{"formula": "HgZn₄S₂Te₃(010) surface", "sg": "Cm, monoclinic", "case": "8.3 Å film", "xc": "DFT (PBEsol)", "ionization energy [eV]": 5.36}
{"formula": "K₂Li₂SnTe₄(110) surface", "sg": "Fmm2, orthorhombic", "case": "17.3 Å film", "xc": "HSE06 hybrid DFT", "ionization energy [eV]": 5.93}
{"formula": "RaAg₂SiSe₄(001) surface", "sg": "I222, orthorhombic", "case": "12.5 Å film", "xc": "r2SCAN meta-GGA", "ionization energy [eV]": 4.89}
{"formula": "BaWN₃(010) surface", "sg": "C2/m, monoclinic", "case": "5.8 Å film", "xc": "r2SCAN meta-GGA", "ionization energy [eV]": 2.66}
{"formula": "CaBi₂O₄(110) surface", "sg": "C2/m, monoclinic", "case": "13.3 Å film", "xc": "vdW-DF-C09", "ionization energy [eV]": 5.44}
{"formula": "AgBiOSe(101) surface", "sg": "P4/nmm, tetragonal", "case": "7.3 Å film", "xc": "HSEsol+SOC", "ionization energy [eV]": 5.33}
{"formula": "low-temperature orthorhombic sodium cyanide(001) surface", "sg": "Pmmn, orthorhombic", "case": "19.4 Å film", "xc": "HISS", "ionization energy [eV]": 8.81}
{"formula": "CdSbO2Cl", "sg": "P21/m", "case": "(010) surface, 6.0 Å film", "xc": "vdW-DF3-opt1", "ionization energy [eV]": 6.13}
{"formula": "BaTiV2O8", "sg": "P-3m1", "case": "(10-10) surface, 14.3 Å film", "xc": "HSE06 hybrid DFT", "ionization energy [eV]": 8.72}
{"formula": "Hf3S2SeTe3", "sg": "P31m", "case": "sheet, 1 layer", "xc": "r²SCAN+rVV10", "ionization energy [eV]": 4.92}
{"formula": "Ag₂HgSI₂(100) surface", "sg": "Cmc2₁, orthorhombic", "case": "20.3 Å film", "xc": "sX-LDA", "ionization energy [eV]": 6.79}
{"formula": "PbCdSnS₃(112̄0) surface", "sg": "P3m1, trigonal", "case": "4.0 Å film", "xc": "MS0", "ionization energy [eV]": 5.20}
{"formula": "Cs₂K₂CdP₂(112̄0) surface", "sg": "R3̄m, rhombohedral", "case": "8.6 Å film", "xc": "r2SCAN meta-GGA", "ionization energy [eV]": 2.64}
{"formula": "Al₅P₄Sb(100) surface", "sg": "I4̄, tetragonal", "case": "8.8 Å film", "xc": "rev-vdW-DF2", "ionization energy [eV]": 4.93}
{"formula": "CsK₂OsO₄(100) surface", "sg": "I4̄m2, tetragonal", "case": "16.0 Å film", "xc": "r2SCAN meta-GGA", "ionization energy [eV]": 3.23}
{"formula": "Zn₂GaNO₂(100) surface", "sg": "Cmc2₁, orthorhombic", "case": "14.4 Å film", "xc": "vdW-DF3-opt1", "ionization energy [eV]": 5.81}
{"formula": "perovskite YGaO₃(100) surface", "sg": "Pnma, orthorhombic", "case": "11.1 Å film", "xc": "HISS", "ionization energy [eV]": 7.86}
{"formula": "Na₃Ba₃PBi₂(101̄0) surface", "sg": "P6̄2m, hexagonal", "case": "14.5 Å film", "xc": "DFT (PBEsol)", "ionization energy [eV]": 2.92}
{"formula": "Hg₃Zn₂Te₅(112̄0) surface", "sg": "R3m, rhombohedral", "case": "9.0 Å film", "xc": "HISS", "ionization energy [eV]": 5.73}
{"formula": "BaSiTe₃(100) surface", "sg": "P1̄, triclinic", "case": "22.6 Å film", "xc": "PBEsol+D3(BJ)", "ionization energy [eV]": 4.65}
{"formula": "Mo₅S₇SeTe₂", "case": "two-dimensional (2D) nanosheet", "xc": "HISS", "remark": "doubtful", "ionization energy [eV]": 6.13}
{"formula": "BeZn2Te3", "case": "(100) film, about 8 Å thick ({110} on the underlying cubic axes), with Se for the outermost Te", "xc": "HSE06 hybrid DFT", "ionization energy [eV]": 5.93}
{"formula": "YGaN₂(112̄0) surface", "sg": "P3m1, trigonal", "case": "7.0 Å film", "xc": "rSCAN", "ionization energy [eV]": 3.87}
{"formula": "ytterbium(II) bromide (YbBr₂)", "sg": "Pnnm, orthorhombic", "case": "(001)-oriented surface, 10.6 Å film", "xc": "r2SCAN meta-GGA", "remark": "4f levels left out", "ionization energy [eV]": 6.76}